DFT results

1. Sc-Pt-Cu compound ScPtCu2 (No. 59): DFT-r2SCAN volume per atom 14.6 A^3/atom